bare Ru(10-10), ordered monolayer of the amine C6H7N (R-NH2 → RNH2*, R = phenyl) / r2SCAN+rVV10 on rev-vdW-DF2 geometries (remark: not checked against measurements; a small difference, which magnifies errors; at one density or more, a ring has leant over, and binds through its carbons) / reaction energy per added molecule (on going from 3.49 to 4.36 per nm², negative if favourable) 0.0 eV
pristine m-ZrO2(001), ordered monolayer of the alcohol C4H10O (R-OH → RO* + H*, R = butyl, H* on a surface anion) / r2SCAN+rVV10 on rev-vdW-DF2 geometries (remark: not checked against measurements; the surface may rebuild to a lower form; a small difference, which magnifies errors) / reaction energy per added molecule (on going from 2.48 to 3.73 per nm², negative if favourable) -2.3 eV
clean β-Mo2N (001) surface, ordered monolayer of the thiol C4H10S (R-SH → RS* + ½ H2, R = butyl) / r2SCAN+rVV10 on rev-vdW-DF2 geometries (remark: not checked against measurements; r2SCAN+rVV10's magnetism here may be an artefact; the uncoated surface has a lower, rebuilt form; a small difference, which magnifies errors) / reaction energy per added molecule (on going from 3.69 to 5.54 per nm², negative if favourable) -2.0 eV
bare Cu(110) substrate, ordered monolayer of the amine C10H6F17N (R-NH2 → RNH2*, R = 1H,1H,2H,2H-perfluorodecyl) / rev-vdW-DF2 (remark: not checked against measurements; a thicker slab binds a little more weakly; a small difference, which magnifies errors) / reaction energy per added molecule (on going from 2.79 to 3.19 per nm², negative if favourable) -1.4 eV / reaction energy per added molecule (on going from 3.19 to 3.72 per nm², negative if favourable) -1.8 eV